Computed values

When LuYP4C4 in P4/m is calculated with DFT-r2SCAN, the volume is 15.6 Å3/atom.